We ran DFT (PBEsol) on MgPtAgIn (F-43m) and found that its atomic volume is 17.2 Å^3/atom.

When WSrBa2O6 (No. 225) (fixed Ba2CaWO6 cell) is calculated with HSEsol (remark: without LO-TO splitting), the highest-frequency Γ mode without LO–TO splitting is 953 1/cm.